Calculated properties

AuTeH [P-1] by rVV10 (remark: without LO-TO splitting) → highest phonon wavenumber at q = 0 (without LO–TO splitting) 4179 cm-1
BaAcGaO₄ [I4mm, #107] by DFT-r2SCAN (remark: without LO-TO splitting) → highest phonon wavenumber at q = 0 (without LO–TO splitting) 547 cm-1
Hf₂SnS₃Te₃ [P3m1, #156] by r2SCAN+rVV10 (remark: without LO-TO splitting) → highest phonon wavenumber at q = 0 (without LO–TO splitting) 302 cm-1
Sn₂Pb₃Si₃ [Cmm2, #35] by PET-MAD-S 1.6 (machine-learned potential) (remark: without LO-TO splitting) → highest phonon wavenumber at q = 0 (without LO–TO splitting) 394 cm-1